Computed values

| crystal | space group | system | method | bulk modulus K [GPa] |
|---|---|---|---|---|
| GaAlP2 | P3m1, no. 156 | - | PBE | 80 |
| NiCu | P4/mmm, no. 123 | keeping the AuCu lattice | PBE | 25 |
| TaNbN2 | P-6, no. 174 | - | PET-MAD-S 1.6 (machine-learned potential) | 266 |
| NaIn5S8 | F-43m, no. 216 | - | PBE | 52 |
| Bi2O2Te | I4/mmm | - | PBEsol | 81 |
| SnTi2O6 | C2, no. 5 | - | PBEsol | 6 |
| Zn4SeTe3 | P-4m2, no. 115 | - | PBEsol | 54 |
| NiClI | R3m | - | PET-OMat-S+D3(BJ) (machine-learned potential) | 46 |